DFT results

Calculations on a substitutional Te dopant adjacent to a F interstitial in elemental silicon (Si) (charge +1, atom: Te with 4 Si at 2.60 to 2.87 Å, part of the defect) with PBEsol ΔSCF on r2SCAN geometries (remark: such values missed their lab check, which had only other elements; one k-point can split like atoms by about 0.3 eV) yield a Te 3d XPS chemical shift vs. Te on the Si site (q = +2) of -0.60 eV.